{"formula": "β-Si3N4(0001) covered with NH2 (6.0 nm⁻²) and NH (6.0 nm⁻²)", "case": "band of the wag of NH2 bonded to Hf and Si (the lower in wavenumber of 2 such; one mode per cell) at the reacting site after the step N-HfCl3* + NH3 → N-HfCl2(NH2)* + HCl (earlier: HfCl4 binds at N-H and loses Cl as HCl), slab model with a cell area of 1.5 nm²", "xc": "r²SCAN+rVV10", "remark": "the product may have lower forms", "share of the assigned vibration in the band [%]": 69}
{"formula": "Co(CO)⁺(g) → Co(g) + CO⁺(g)", "xc": "ωB97M-V//ωB97X-D3(BJ)", "remark": "not checked against measurements", "energy of dissociation at 0 K [eV]": 8.60}
{"formula": "Σ5 (310)[001] symmetric tilt grain boundary of Cu3Au-type Al3Sc with substitutional Sc on Al sites", "case": "segregant areal density 1.89 nm^-2", "xc": "r²SCAN + Landauer transport", "remark": "this method missed its lab check on pure metals' clean boundaries; may not be converged", "solute-induced increase in specific grain boundary resistance [fΩ m²]": 0.19, "specific resistance [fΩ m²]": 1.98, "mean electron reflectivity [%]": 53.4, "Landauer conductance per unit cross-sectional area [×10¹⁵ S/m²]": 0.2696}
{"formula": "N2OSi2", "case": "O knock-on, sinoite structure, c < b < a, PKA bonded to 2 Si, 200-atom supercell, 0 K, recoil away from a neighbor about 3° off their bond axis, 29° from the direction to a bonded neighbor, 99° from the c axis, impact parameter 0.5 Å with the N atom 2.7 Å ahead", "xc": "r²SCAN molecular dynamics", "remark": "not checked against measurements", "excess energy of the relaxed damaged cell over the undamaged cell following a recoil of 20.6 eV [eV]": 8.46}
{"formula": "Sc-substituted wurtzite ZnO (cation-site fraction 4.17%) with compensating cation vacancies (cation-site fraction 2.08%)", "case": "cell and ions relaxed to zero stress, single Zn45Sc2O48 SQS cell", "xc": "HSE06", "remark": "not checked against measurements", "ε_11^S (static, ⊥ c)": 8.21, "ε_33^S (static)": 9.56}
{"formula": "α-BeO", "case": "F_i center, q = -1, without phonon-carrier scattering, orientational average", "xc": "r²SCAN + T-matrix and Boltzmann transport", "remark": "this method missed its lab check on dopants that give free carriers; the defect's scattering is probably a little low", "concentration of defects at which the phonon thermal conductivity at 300 K falls by 10% [cm^-3]": 5e+18, "concentration of defects at which the phonon thermal conductivity at 300 K falls by 50% [cm^-3]": 5.9e+19}
{"formula": "TiO2 (rutile)", "case": "(100) film strained 50% of the way to the lattice of RuO2, space group Pnn2", "xc": "r²SCAN+rVV10", "remark": "not checked against measurements", "oxygen character of the valence-band-edge states": 0.99, "Ti weight at the conduction band minimum (CBM)": 0.96}
{"formula": "gaseous MoF5(NHtBu)⁺", "case": "doublet, cation of: (tert-butylamido)pentafluoromolybdenum", "xc": "ωB97X-D3(BJ)", "remark": "the ion is at best metastable", "shortest center-to-ligand Mo-F distance [angstrom]": 1.782, "largest Mo–F separation between centre and ligand [angstrom]": 1.803, "interatomic distance d(Mo-N) [angstrom]": 2.157, "smallest F–Mo–F valence angle [°]": 88, "maximum bond angle θ(F-Mo-F) [°]": 166, "minimum F-Mo-N angle [°]": 81}
{"formula": "splitting of WO(C2H4)Cl3* into co-products WOCl3* and C2H4* on the (110) face of tungsten", "xc": "harmonic transition-state theory on r²SCAN+rVV10//rev-vdW-DF2", "remark": "the same calculation in rev-vdW-DF2 missed its lab check on barriers; the barrier may be far too high, as the path may not begin at the reactant's lowest pose; only an estimate, as no saddle converged", "log10 of the backward rate constant in site⁻¹ s⁻¹ at 300 °C and unit coverages": -6.6}
{"formula": "low-density amorphous structure of InGaZnO4 at 5.24 grams per cubic centimetre", "case": "In atom (bonded to 5 O at 2.11 to 2.22 Å), no defects, quench #1", "xc": "HSE06 on r²SCAN geometries", "remark": "such values missed their lab check, which had only other elements; a learned potential made the glass", "C_Q(¹¹⁵In) [MHz]": 220}
{"formula": "cyclo-C(CHCH3)CHCHCHCH adsorbed on Ru(10-11)", "xc": "rev-vdW-DF2", "remark": "this method missed its lab check", "adsorption energy (negative values indicate binding) [eV]": -3.98, "formation energy referenced to gas-phase CH4 and H2 [eV]": 4.30}
{"formula": "dimerized Si(100)-(2×1) surface saturated with one H atom per dimer atom", "case": "B2H6 adsorbed, 1.18 nm² periodic slab model", "xc": "r²SCAN+rVV10", "closest approach of the molecule's B to any surface H atom [angstrom]": 2.89}
{"formula": "gas-phase abstraction Cu(iPr-amd) + OH → Cu(CH3CH(CH3)NC(CH2)NCH(CH3)CH3) + H2O", "case": "iPr-amd: N,N'-diisopropylacetamidinate", "xc": "transition-state theory with Eckart tunneling on PBE0-D3(BJ)//ωB97X-D3(BJ)", "remark": "not checked against measurements; overstated, as the saddle lies below the reactants; the pair may be trapped as a complex", "log10 of the high-pressure-limit rate constant (cm³ molecule⁻¹ s⁻¹) at 100 °C": -9.3, "log10 of the high-pressure-limit rate constant (cm³ molecule⁻¹ s⁻¹) at 200 °C": -9.2, "log10 of the high-pressure-limit rate constant (cm³ molecule⁻¹ s⁻¹) at 300 °C": -9.2, "log10 of the high-pressure-limit rate constant (cm³ molecule⁻¹ s⁻¹) at 400 °C": -9.4}
{"formula": "zinc-blende CdS", "sg": "F-43m, No. 216", "case": "Mg_i center, at the chemical-potential limit giving the lowest formation energy, Δμ(Mg) = -1.74 eV (elemental reference)", "xc": "r²SCAN with HSE06 band edges", "remark": "a lower state may be missing; not checked against measurements", "defect formation energy of the +2 charge state for E_F at the valence band edge [eV]": -1.87, "defect formation energy at mid-gap [eV]": 0.24}
{"formula": "bare Ta(110)", "case": "ordered monolayer of the carboxylic acid C13H26O2 (R-COOH → RCOO* + ½ H2, R = dodecyl), 3.72 molecules per nm², 2 per cell", "xc": "rev-vdW-DF2", "remark": "this kind of calculation missed its lab check; a carboxylate has bent over, and binds through its carbon too", "ML thickness (top atom of uncoated substrate to top atom of film, leaving out H) [angstrom]": 12.8}
{"formula": "hcp Zn", "sg": "P63/mmc", "xc": "r2SCAN", "remark": "not checked against measurements", "percentage Zn s character of the projected density of states at the Fermi level [%]": 22, "Zn p contribution to the projected density of states at the Fermi level [%]": 76, "percentage Zn d character of the projected density of states at the Fermi level [%]": 2}
{"formula": "Σ3 (111)[1-10] symmetric tilt CSL boundary in CsCl-type IrAl with Al substituted by W", "case": "one segregated atom for every 0.62 nm² of boundary", "xc": "RPBE", "remark": "not checked against measurements", "impurity segregation energy at the most favourable site with respect to a substitutional lattice site in bulk IrAl (negative = exothermic) [eV]": -2.54}
{"formula": "MoBr adsorbed on Si-terminated tetragonal MoSi2(112) precovered with 12.1 O per nm²", "case": "1.24 nm² cell", "xc": "rev-vdW-DF2", "remark": "this method missed its lab check on clean surfaces; the surface itself rearranges; the layer rearranges into a higher form than its reference, and a lower one may exist; the layer has a lower arrangement that the search missed; may include a further rebuilding of the surface", "formation energy referenced to solid Mo and gas-phase HBr and H2 [eV]": 0.07, "adsorption energy relative to that on the clean surface (positive = destabilized) [eV]": 1.62}
{"formula": "C2H4* → 2 CH2* on Si/Ti-terminated Ti5Si3(0001)", "xc": "r²SCAN+rVV10//rev-vdW-DF2", "remark": "not checked against measurements; run without spin, with rev-vdW-DF2's change with spin added; the program warned about an electronic state", "reaction energy with each species adsorbed separately [eV]": -0.52}
{"formula": "gallium phosphide GaP", "sg": "F-43m, No. 216", "case": "(111) ISF, biaxially stretched by 2% in the plane, recurring with a period of 44 Å", "xc": "HSE06 on r²SCAN geometries", "remark": "not checked against measurements", "computed energy gap E_g of the pristine crystal (no fault) [eV]": 1.994}
{"formula": "gas-phase reaction Si(vinyl)F3 → SiHF3 + C2H2", "xc": "transition-state theory on CCSD(T)//PBE0-D3(BJ)", "remark": "not checked against measurements", "decadic logarithm of k∞ in s⁻¹ at a temperature of 200 °C": -30.1, "decadic logarithm of k∞ in s⁻¹ at a temperature of 300 °C": -22.5, "decadic logarithm of k∞ in s⁻¹ at a temperature of 400 °C": -17.1}
{"formula": "F2 adsorbed on α-quartz SiO2(0001) with 9.7 geminal silanols per nm²", "case": "coverage 0.70 per nm², intact", "xc": "RPBE-D3//r²SCAN+rVV10", "remark": "the same calculation in r2SCAN+rVV10 missed its lab check; at best metastable, as a reacted form is lower in r2SCAN+rVV10", "E_ads (negative for stable adsorption) [eV]": -0.06}
{"formula": "vacancy-compensated Sc-doped Pca2₁ ZrO2, Sc on 6.25% of cation sites and vacancies on 1.56% of O sites", "case": "σ = 0, Zr30Sc2O63 SQS (one configuration), homogeneous P reversal through P4_2/nmc", "xc": "HSE06 on r²SCAN+rVV10 geometries", "computed energy band gap (at the transition state) [eV]": 5.35}
{"formula": "BH3(ads) on Rh(111) with an initial acetylacetonate coverage of 1.9 per nm²", "case": "1.57 nm² cell, acac: acetylacetonate", "xc": "rev-vdW-DF2", "remark": "this method missed its lab check on clean surfaces", "adsorption energy (negative values indicate binding) [eV]": -2.55}
{"formula": "As dangling-bond centre with one As, one Ga and one In neighbour near the interface of Al2O3 and As-terminated In0.5Ga0.5As(001)", "case": "1.4 Å into the In0.5Ga0.5As from interface 2, the lower As-terminated (001) face of In0.5Ga0.5As against Al2O3, total charge +1, reaction: As-H + H in a bond of the channel → bare As + H2", "xc": "HSE06", "remark": "one path at one site in one model; the bonds that change differ from those named; an end point may not be fully relaxed; the reactants have a lower arrangement; not checked against measurements", "reactant-state energy relative to the separated neutral dangling bond, H2 gas molecule and hole at the top of the In0.5Ga0.5As valence band [eV]": -0.49}
{"formula": "gas-phase reaction Sr(OiPr)2 → Sr(OiPr) + OiPr", "xc": "r²SCAN-D4//PBE0-D3(BJ)", "remark": "not checked against measurements", "ΔH_diss(298 K) of the bond [kJ mol⁻¹]": 366.5}
{"formula": "zinc-blende Ge0.5Si0.5", "sg": "F-43m, No. 216", "case": "Cd_Ge center", "xc": "HSE06", "remark": "a charge may not be stable", "(−/0) thermodynamic transition level above the valence band edge [eV]": 0.54, "(−/0) thermodynamic transition level below the conduction band edge [eV]": 0.56, "(2−/−) thermodynamic transition level above the valence band edge [eV]": 0.71, "(2−/−) thermodynamic transition level below the conduction band edge [eV]": 0.38}
{"formula": "tungsten silicide WSi2", "sg": "I4/mmm, No. 139", "case": "suspended (110)-oriented film, 2.27 nm in thickness,, 10 ML, T = 300 K, I ∥ [1-1-1], atomic-sphere projection", "xc": "r2SCAN", "relative contribution of atomic layer 1 from the top (tungsten and silicon) to the ballistic conductance [%]": 27.3, "relative contribution of atomic layer 2 from the top (tungsten and silicon) to the ballistic conductance [%]": 7.5, "relative contribution of atomic layer 3 from the top (tungsten and silicon) to the ballistic conductance [%]": 6.0, "relative contribution of atomic layer 4 from the top (tungsten and silicon) to the ballistic conductance [%]": 5.0, "relative contribution of atomic layer 5 from the top (tungsten and silicon) to the ballistic conductance [%]": 4.1}
{"formula": "SiFCH3(ads) → SiCH3(ads) + F(ads) on Ni-terminated δ-Ni2Si(100) (axes b < a < c)", "xc": "harmonic transition-state theory on optB88-vdW//rev-vdW-DF2", "remark": "the same calculation in rev-vdW-DF2 missed its lab check on barriers", "log10 k_fwd (s⁻¹) at 200 °C": 5.3, "log10 k_fwd (s⁻¹) at 300 °C": 6.7, "log10 k_fwd (s⁻¹) at 400 °C": 7.7, "log10 of the backward rate constant in site⁻¹ s⁻¹ at 300 °C and unit coverages": 8.6}
{"formula": "gas-phase dissociative electron attachment e⁻ + AuMe(NH3) → Au(NH3) + CH3⁻", "xc": "CCSD(T)//ωB97X-D3(BJ)", "remark": "not checked against measurements", "0 K thermochemical limit for the reaction [eV]": 3.33}
{"formula": "bond scission of LaS⁺ in vacuum leading to separated La⁺ and S", "xc": "ωB97M-V//ωB97X-D3(BJ)", "remark": "not checked against measurements; an atom's spin-orbit lowering may be too small", "energy of dissociation at 0 K [eV]": 5.68}
{"formula": "gas-phase oxidative addition of CH3OH to Ru(CO)4 to form RuH(CH3O)(CO)4", "xc": "CCSD(T)//ωB97X-D3(BJ)", "remark": "the same calculation in ωB97M-V missed its lab check on activation energies; its basis overbinds saddles with such heavy atoms, so the barrier is probably too low", "enthalpy of the singlet transition state relative to the separated reactants at 298 K [kJ mol⁻¹]": 64.0}